When InGaSeS (P3m1) is calculated with r2SCAN+rVV10 shifted to the HSE06 gap, the refractive index in the long-wavelength limit is 2.65, the high-frequency dielectric constant is 7.04, the n at 589 nm is 2.88, the long-wavelength birefringence is 0.125, the optical anisotropy Δn (589 nm) is 0.131 and the photon energy hν at the 1 per micron onset of direct absorption is 1.50 eV.

When m-Ag2Mo2O7 is calculated with r2SCAN shifted to the HSE06 gap, the refractive index in the long-wavelength limit is 2.35, the high-frequency dielectric constant is 5.51, the n at 589 nm is 2.48, the long-wavelength birefringence is 0.030, the optical anisotropy Δn (589 nm) is 0.046 and the Abbe number is 12.

We ran r2SCAN shifted to the HSE06 gap on Ba2NF (R-3m) and found that its refractive index in the long-wavelength limit is 2.18, its high-frequency dielectric constant is 4.74, its n at 589 nm is 2.43, its long-wavelength birefringence is 0.008, its optical anisotropy Δn (589 nm) is 0.098 and its photon energy hν at the 1 per micron onset of direct absorption is 2.10 eV.

When CsKMgCl4 (P2_1/m) is calculated with r2SCAN+rVV10 shifted to the HSE06 gap, the refractive index in the long-wavelength limit is 1.60, the high-frequency dielectric constant is 2.56, the n at 589 nm is 1.62, the long-wavelength birefringence is 0.011, the optical anisotropy Δn (589 nm) is 0.011 and the Abbe number is 51.

When Cu2BeSiSe4 (I-42m) is calculated with r2SCAN shifted to the HSE06 gap, the refractive index in the long-wavelength limit is 2.69, the high-frequency dielectric constant is 7.23, the n at 589 nm is 2.99, the long-wavelength birefringence is 0.117, the optical anisotropy Δn (589 nm) is 0.158 and the photon energy hν at the 1 per micron onset of direct absorption is 1.80 eV.

We ran r2SCAN shifted to the HSE06 gap on BiCoSe (P2_13) and found that its refractive index in the long-wavelength limit is 5.05, its high-frequency dielectric constant is 25.5, its n at 589 nm is 4.86, its photon energy hν at the 1 per micron onset of direct absorption is 0.94 eV, its calculated E_onset − E_g is 0.11 eV and its photon energy hν at the 10 per micron onset of direct absorption is 1.17 eV.

We ran r2SCAN+rVV10 shifted to the HSE06 gap on NdHoCl3 (C2/m) and found that its refractive index in the long-wavelength limit is 2.76, its high-frequency dielectric constant is 7.61, its n at 589 nm is 2.51, its long-wavelength birefringence is 0.371, its optical anisotropy Δn (589 nm) is 1.243 and its photon energy hν at the 1 per micron onset of direct absorption is 1.26 eV.

When Ac3Ta2N5S2 (I4/mmm) is calculated with r2SCAN shifted to the HSE06 gap, the refractive index in the long-wavelength limit is 2.96, the high-frequency dielectric constant is 8.74, the n at 589 nm is 3.19, the long-wavelength birefringence is 0.313, the optical anisotropy Δn (589 nm) is 0.284 and the photon energy hν at the 1 per micron onset of direct absorption is 1.34 eV.

We ran r2SCAN+rVV10 shifted to the HSE06 gap on C8H11Cl2N3O4 (P-1) and found that its refractive index in the long-wavelength limit is 1.68, its high-frequency dielectric constant is 2.81, its n at 589 nm is 1.70, its long-wavelength birefringence is 0.226, its optical anisotropy Δn (589 nm) is 0.246 and its Abbe number is 34.

When SrPtF6 (R-3m) is calculated with r2SCAN shifted to the HSE06 gap, the refractive index in the long-wavelength limit is 1.67, the high-frequency dielectric constant is 2.78, the n at 589 nm is 1.69, the long-wavelength birefringence is 0.083, the optical anisotropy Δn (589 nm) is 0.088 and the Abbe number is 49.

When BaSrAuN (Cmcm) is calculated with r2SCAN+rVV10 shifted to the HSE06 gap, the refractive index in the long-wavelength limit is 4.33, the high-frequency dielectric constant is 18.7, the n at 589 nm is 3.10, the long-wavelength birefringence is 1.256, the optical anisotropy Δn (589 nm) is 1.657 and the photon energy hν at the 1 per micron onset of direct absorption is 0.24 eV.

We ran r2SCAN+rVV10 shifted to the HSE06 gap on LiCuGa2Te4 (I-4) and found that its refractive index in the long-wavelength limit is 2.89, its high-frequency dielectric constant is 8.33, its n at 589 nm is 3.48, its long-wavelength birefringence is 0.016, its optical anisotropy Δn (589 nm) is 0.052 and its photon energy hν at the 1 per micron onset of direct absorption is 1.93 eV.

We ran r2SCAN+rVV10 shifted to the HSE06 gap on CdH3SI3 (Pm) and found that its refractive index in the long-wavelength limit is 2.00, its high-frequency dielectric constant is 4.02, its n at 589 nm is 2.09, its long-wavelength birefringence is 0.125, its optical anisotropy Δn (589 nm) is 0.149 and its Abbe number is 15.

When CsKI2 (R-3m) is calculated with r2SCAN shifted to the HSE06 gap+SOC, the refractive index in the long-wavelength limit is 1.72, the high-frequency dielectric constant is 2.95, the n at 589 nm is 1.76, the long-wavelength birefringence is 0.006, the optical anisotropy Δn (589 nm) is 0.007 and the Abbe number is 26.

We ran r2SCAN shifted to the HSE06 gap on Rb2HgF4 (I4/mmm) and found that its refractive index in the long-wavelength limit is 1.53, its high-frequency dielectric constant is 2.34, its n at 589 nm is 1.55, its long-wavelength birefringence is 0.005, its optical anisotropy Δn (589 nm) is 0.008 and its Abbe number is 41.

We ran r2SCAN+rVV10 shifted to the HSE06 gap on C17H17N3O4 (P1) and found that its refractive index in the long-wavelength limit is 1.81, its high-frequency dielectric constant is 3.28, its n at 589 nm is 1.87, its long-wavelength birefringence is 0.465, its optical anisotropy Δn (589 nm) is 0.538 and its Abbe number is 18.

We ran r2SCAN+U shifted to the HSE06 gap on CuFeF6 (R-3) and found that its refractive index in the long-wavelength limit is 1.86, its high-frequency dielectric constant is 3.46, its n at 589 nm is 2.01, its long-wavelength birefringence is 0.030, its optical anisotropy Δn (589 nm) is 0.042 and its Abbe number is 6.1.

We ran r2SCAN shifted to the HSE06 gap+SOC on CuAlAt4 (I-4) and found that its refractive index in the long-wavelength limit is 2.36, its high-frequency dielectric constant is 5.56, its n at 589 nm is 2.66, its long-wavelength birefringence is 0.032, its optical anisotropy Δn (589 nm) is 0.066 and its photon energy hν at the 1 per micron onset of direct absorption is 2.02 eV.

We ran r2SCAN+rVV10 shifted to the HSE06 gap on Sr3GeS4 (Pmm2) and found that its refractive index in the long-wavelength limit is 2.47, its high-frequency dielectric constant is 6.08, its n at 589 nm is 2.62, its long-wavelength birefringence is 0.226, its optical anisotropy Δn (589 nm) is 0.592 and its photon energy hν at the 1 per micron onset of direct absorption is 1.86 eV.

Measurements on C (diamond, Fd-3m) find an electronic permittivity of 5.67 (square of refractive index, optical refractive index). Measurements on C (graphite, P63/mmc) find a size of the birefringence of 0.5 (single crystal). Measurements on C (phase not stated) find a refractive index of 2.42 (at 589 nm, coordination 4). When C (Immm) is calculated with r2SCAN+rVV10 shifted to the HSE06 gap, the refractive index in the long-wavelength limit is 2.52, the high-frequency dielectric constant is 6.37, the n at 589 nm is 3.05, the long-wavelength birefringence is 0.184, the optical anisotropy Δn (589 nm) is 0.779 and the photon energy hν at the 1 per micron onset of direct absorption is 1.68 eV.

We ran r2SCAN+U shifted to the HSE06 gap on MnTcO4Cl (C2/m) and found that its refractive index in the long-wavelength limit is 2.04, its high-frequency dielectric constant is 4.16, its n at 589 nm is 2.19, its long-wavelength birefringence is 0.025, its optical anisotropy Δn (589 nm) is 0.065 and its photon energy hν at the 1 per micron onset of direct absorption is 2.42 eV.

We ran r2SCAN shifted to the HSE06 gap on AgPdSbS3 (P212121) and found that its refractive index in the long-wavelength limit is 3.14, its high-frequency dielectric constant is 9.84, its n at 589 nm is 4.23, its long-wavelength birefringence is 0.447, its optical anisotropy Δn (589 nm) is 1.308 and its photon energy hν at the 1 per micron onset of direct absorption is 1.75 eV.

We ran r2SCAN+rVV10 shifted to the HSE06 gap on CsCuZnSe2 (Cmme) and found that its refractive index in the long-wavelength limit is 2.25, its high-frequency dielectric constant is 5.05, its n at 589 nm is 2.36, its long-wavelength birefringence is 0.099, its optical anisotropy Δn (589 nm) is 0.135 and its Abbe number is 15.

When W3MoTe6Se2 (P-6m2) is calculated with r2SCAN+rVV10 shifted to the HSE06 gap, the refractive index in the long-wavelength limit is 3.79, the high-frequency dielectric constant is 14.4, the n at 589 nm is 4.41, the long-wavelength birefringence is 0.766, the optical anisotropy Δn (589 nm) is 0.949 and the photon energy hν at the 1 per micron onset of direct absorption is 1.40 eV.